Simulation summary

compound	symmetry	theory	result
Nb₂CoAs	No. 11	r2SCAN meta-GGA	cell volume per atom 15.4 Å^3/atom
Zn₅In₂Te₈	No. 119	r2SCAN+rVV10	in-plane (ab) hole effective mass 0.61 m_0; effective hole mass along the crystallographic c axis 0.57 m_0
KFeTiS₃	No. 63	r2SCAN shifted to the HSE06 gap	index of refraction along a at a wavelength of 589 nm 2.16; nb(589 nm) 2.53; refractive index nc at 589 nm 1.19
Cs3Ca2PbI9	P-3m1	r2SCAN+rVV10	shortest Ca–I distance 3.05 Å; shortest Pb–I distance 3.14 Å; shortest Cs–I distance 4.35 Å
Mg₃Sn(CO₃)₄	No. 155	r2SCAN meta-GGA	distance to the convex hull 59 meV per atom; atomisation energy per atom 5.63 eV atom⁻¹; calculated density 3.43 g/cm^3; formation energy per atom including spin-orbit coupling -1.980 eV atom⁻¹
YBiMoO₆	No. 163	r2SCAN meta-GGA	magnitude of the O quadrupole coupling constant 2.38 MHz; highest NQR transition frequency for O 0.705 MHz
K2YbMoO4(PO4)	Ibca	r2SCAN meta-GGA	distance to the convex hull 0.0 meV per atom; atomisation energy per atom 5.40 eV atom⁻¹; calculated density 4.16 g/cm^3; formation energy per atom including spin-orbit coupling -2.681 eV atom⁻¹
Mg₂TeS	No. 122	r2SCAN+rVV10	in-plane (ab) hole effective mass 4.8 m_0; effective hole mass along the crystallographic c axis 1.9 m_0